Calculated properties

formula; symmetry; case; method; remark; result
transgranular (lattice) diffusion of P in fcc Rh; -; -; r2SCAN meta-GGA; this method missed its lab check; "relative stability of substitutional P (energy above the lowest-energy P state there) 0.00 eV; E(P_Rh + V_Rh pair) − E(most stable P state there) 1.33 eV; relative stability of the P interstitial/interstitialcy (energy above the lowest-energy P state there) 1.03 eV"
one Nb atom filling a single Ni vacancy 0.1 Å beneath the Ni/Si-terminated (010) facet of NiSi; -; axes b < a < c; BEEF-vdW on rescaled rev-vdW-DF2 geometries; the same calculation in rev-vdW-DF2 missed its lab check on pure metals; "substitution energy of Nb for Ni relative to solid Nb and ferromagnetic bulk Ni 0.84 eV; energy change on moving the impurity to this site from an equivalent site 5.0 Å below the surface -1.00 eV"
adsorbate-free Ir(111); -; band of the Ir-O stretch of O bonded to Ir and Ru (2 modes per cell) at the reacting site after the step RuO4 → RuO3* + O*, 1.0 nm² cell; rev-vdW-DF2; the product may have lower forms; ⟨d⟩ of the stretching bonds 2.010 Å
β-Si3N4(0001) with 6.0 NH2 and 6.0 NH per nm²; -; band of the free N-H stretch of hydrogen-bonded NH2 bonded to Si (one mode per cell) at the reacting site before the step N-HfCl(NH2)2* + NH3 → N-Hf(NH2)3* + HCl (earlier: HfCl4 binds at N-H and loses Cl as HCl, then NH3 replaces the grafted group's Cl with NH2, releasing HCl (twice)), 1.5 nm² cell; r2SCAN+rVV10; such values missed their lab check in r2SCAN+rVV10; "vibrational frequency in the harmonic approximation 3549 1/cm; harmonic wavenumber ν̃ of the deuterated analogue (D instead of H) 2601 1/cm"
AlP (F-43m) with Te on 6.25% of the P sites (1.5×10²¹ cm⁻³); -; periodic array of neutral dopants, at the undoped r2SCAN lattice, no spin-orbit coupling; TASK on r2SCAN geometries; not checked against measurements; E_F − E_C (undoped host with the same number of electrons in jellium) 0.567 eV
interstitial Ge in amorphous Zr2Al2O7; -; charge +1, Fermi level at mid-gap, mean over cells' lowest sites; DD-PBE0 on r2SCAN geometries; "not checked against measurements; a learned potential made the glass; charge or spin leaves the guest in some cells"; formation energy with μ_Ge set to the energy of an isolated Ge atom -1.54 eV
the aqueous oxidation of the Si-Si bond of SiH2-SiH2 in the ring SiH2(SiH2)4 (a cluster model of amorphous silicon) by H2O2; -; 3 further explicit waters, etchant at 1 mol/L, multistep oxidation; r2SCAN-D4/SMD//B3LYP-D4; this method missed its lab check; "effective activation Gibbs energy at 25 °C (maximum rise above the lowest preceding minimum, reactants included) 84.8 kJ/mol; base-10 logarithm of the per-bond Eyring rate in s⁻¹ at 25 °C and an etchant concentration of 1 mol L⁻¹ -2.1"
amorphous In-Zn oxide (In:Zn = 5:1); -; "O atom (bonded to 3 In; to 4 In without the defect; 3.39 Å from the defect) at an O vacancy (charge +2; the missing O was bonded to 3 In and 1 Zn; nearest metals Zn at 1.3 Å, In at 2.3 Å, In at 2.4 Å, In at 2.9 Å and Zn at 3.2 Å)"; r2SCAN meta-GGA; "not checked against measurements; a learned potential made the glass; includes a lasting rearrangement of the glass; without the cell's charged background, about 0.2 eV higher per unit of positive charge; with the core hole its sign may differ"; "initial-state O 1s core-level binding energy shift relative to the O average in the defect-free film -0.24 eV; O 1s BE shift (initial state only, same atom, defective minus pristine) -0.17 eV"
surface reaction H2O* + Cl* → HCl* + OH* on an Al/Cu-terminated η2-CuAl(001) slab in the b < c < a axis setting; -; -; r2SCAN+rVV10//rev-vdW-DF2; not checked against measurements; energy of reaction with all species adsorbed separately 0.95 eV
Cd-substituted GaAlAs2 (P-4m2, 3.12% of Al atoms replaced, dopant density 3.4×10²⁰ cm⁻³); -; ordered alloy, periodic array of neutral dopants, at the undoped r2SCAN lattice, no spin-orbit coupling; r2SCAN meta-GGA; not checked against measurements; "valence band maximum minus Fermi energy for the pristine crystal with an equal number of holes in the rigid-band picture 0.122 eV; DOS(E_F) of the pristine host under equivalent rigid-band hole doping 4.7e+21 per eV per cm³"
the first transition state in the aqueous oxidation of the Si-Si bond of SiH2(SiH3)-SiH3 (a cluster model of silicon) by H2O2; -; "4 further explicit waters, etchant at 1 mol/L, multistep oxidation; at this point: Si-O forms and 2 H transfers"; ωB97M-V/SMD//B3LYP-D4; -; "Si-Si WBO (bond to leaving group) 0.95; IAO charge on the central Si atom 0.17 e; intrinsic atomic orbital (IAO) charge of the departing silicon 0.49 e"
gaseous AlMe2(NC4H8); -; name: dimethyl(pyrrolidino)aluminium; ωB97M-V without VV10//ωB97X-D3(BJ); not checked against measurements; rotationally averaged electronic polarisability in the static limit 15.9 Å³
As on Ga's site with added H near the interface of Al2O3 on cation-terminated In0.5Ga0.5As(001); -; 9.3 Å into the In0.5Ga0.5As from interface 2, the lower cation-terminated (001) face of In0.5Ga0.5As against Al2O3; HSE06 hybrid DFT; "one site in one model; the passivant doesn't stay bonded at the defect; not checked against measurements"; "binding energy E_b referenced to an isolated H atom, positive for a bound state, with the defect charge unchanged at +1 2.10 eV; E_bind(H) (relative to the isolated atom, ε_F at the VBM of In0.5Ga0.5As, positive if exothermic) 1.96 eV; energy cost of removing the bound H as a free atom with E_F at mid-gap of In0.5Ga0.5As 2.10 eV; energy gain on capture of a neutral H atom from vacuum (Fermi level at the In0.5Ga0.5As conduction-band minimum, positive if exothermic) 2.03 eV"
Sr+Nb co-substituted HfO2 with the tetragonal P42/nmc structure (cation-site fractions: 6.25% Sr, 12.5% Nb); -; stress-free, one quasi-random Hf26Nb4Sr2O64 cell; r2SCAN+rVV10; "not checked against measurements; the tetragonal cell is distorted, and is tetragonal only on average"; "bulk modulus (Voigt–Reuss–Hill average) 161 GPa; VRH shear modulus 39 GPa"
N on O's site near the interface of amorphous HfO2 on amorphous InGaZn4O7; -; 1.9 Å into the amorphous InGaZn4O7 from interface 2, at a site bonded to 1 Ga + 1 In + 2 Zn; HSE06 hybrid DFT; "one site in one model; a metastable level; includes a wider rearrangement of the stack; not converged with the cell's size; this method missed its lab check; includes rebonding"; "ε_vert(0→-1) − E_VBM(a-InGaZn4O7) 3.03 eV; structural relaxation energy after vertical charging, q = 0 to q = -1 1.59 eV; ε_vert(-1→0) − E_VBM(a-InGaZn4O7) 0.31 eV; structural relaxation energy after vertical charging, q = -1 to q = 0 1.12 eV; offset ΔQ of the potential energy minima in the configuration coordinate diagram, 0/-1 8.0 amu^½ Å"
hydroxylated (001) surface of monoclinic ZrO2 with 7.5 bridging OH groups per nm²; -; "band of the bend of OH bonded to two Zr (the 2nd highest in wavenumber of 4 such; one mode per cell) at the reacting site after the step O-H* + MoO2Cl2 → O-MoO2Cl* + HCl, 1.1 nm² cell"; DFT (PBEsol); "such values missed their lab check in r2SCAN+rVV10; the product may have lower forms"; vibrational frequency in the harmonic approximation 1100 1/cm
gaseous HfOF; -; name: fluorooxohafnium; binary-encounter-Bethe (BEB) theory on G0W0 levels//ωB97X-D3(BJ); not checked against measurements; "total EI cross section (50 eV) 7.13 Å²; total EI cross section (70 eV) 7.66 Å²; total EI cross section (100 eV) 7.65 Å²; total EI cross section (200 eV) 6.41 Å²; total EI cross section (500 eV) 3.96 Å²; total EI cross section (1000 eV) 2.46 Å²"
Aurivillius-phase SrBi2Ta2O9; Cmc21; P on the O site, on the 8b site with 1 Ta neighbours at a mean 1.89 Å; r2SCAN meta-GGA; -; "distance between P and its nearest neighbor O in the +7 charge state 1.53 Å; off-centre displacement of the P atom at charge +7 1.60 Å; distance between P and its nearest neighbor Ta in the -1 charge state 2.39 Å; off-centre displacement of the P atom at charge -1 0.59 Å"
thermal ALD of Ni2Al3 on Al-terminated Ni2Al3(10-11) from Ni(CH2CHCH2)Cp, then AlH3(N(CH3)3); -; doses: 10 Pa for 2 s then 100 Pa for 10 s, with 5 s purges; a mean-field microkinetic model on r2SCAN+rVV10//rev-vdW-DF2 (worse than guessing on published processes); "this model missed its lab check; growth from the precursor alone may be false; the model has no sink for the precursor's carbon, so any that stays limits growth; some by-products' volatility is assumed; the cycles deposit an excess of the co-reactant's metal, with solid Al4C3 favoured; the co-reactant alone keeps depositing its own metal"; "net number of Al atoms deposited per unit area per cycle at 100 °C 34 atoms/nm²; net number of Ni atoms deposited per unit area per cycle at 100 °C 0.00 atoms/nm²; net number of Al atoms deposited per unit area per cycle at 300 °C 1.8e+06 atoms/nm²; net number of Ni atoms deposited per unit area per cycle at 300 °C 0.012 atoms/nm²"
cubic Co; Fm-3m; in tension along [111], other stresses relaxed; DFT (PBEsol); -; "lateral strain in the [1-10] direction at 1% elongation -0.2 %; lateral strain in the [1-10] direction at 2.5% elongation -0.5 %; lateral strain in the [1-10] direction at 5% elongation -0.9 %; lateral strain in the [1-10] direction at 7.5% elongation -1.3 %; lateral strain in the [1-10] direction at 10% elongation -1.6 %"
a 6-atom Sb cluster on hydroxylated α-Al2O3(0001), with 15.3 bridging OH per nm²; -; lowest form found, unreacted with the surface; rev-vdW-DF2; the same calculation in r2SCAN+rVV10 missed its lab check; "per-atom dissociation energy of the supported cluster into isolated adatoms 1.90 eV; binding energy of one atom to the rest of the adsorbed cluster, relative to an isolated adatom (positive if bound) 2.40 eV; binding energy per atom relative to free atoms (positive = bound) 2.51 eV; reaction energy for dissociation into adsorbed fragments of 4 and 2 atoms 0.92 eV; reaction energy for dissociation into adsorbed fragments of 3 and 3 atoms 1.89 eV"
a shorted capacitor of polar (Pca21) Hf0.5Zr0.5O2 (001) between RuAl(110) electrodes; -; 8 cation planes thick, ordered alloy, CsCl-type RuAl strained to fit the film, abrupt single-domain model, polarization counted from cubic fluorite, with 1/2 O added and 1/2 H added for each outermost cation at its top interface, polarized toward the top interface; r2SCAN+rVV10; not checked against measurements; change in the top electron barrier on going from the stoichiometric to the off-stoichiometric interface 0.16 eV
trigonal W2C; P-31m; Ir interstitial; PBEsol on r2SCAN geometries; not checked against measurements; solution energy of Ir relative to bulk Ir 4.92 eV
bare bixbyite Y2O3(111); -; "etch step *OH + *OH → *O + H2O(g) (H2O forming from OH and a neighbouring OH; once the site has reacted with 2 HBr), 1.94 nm² cell"; HSE06-D3(BJ)//r2SCAN+rVV10; "not checked against measurements; the initial surface may have a lower form"; "ΔE_rxn (to separated products) 3.45 eV; reaction energy, products adsorbed (before desorption) 2.13 eV"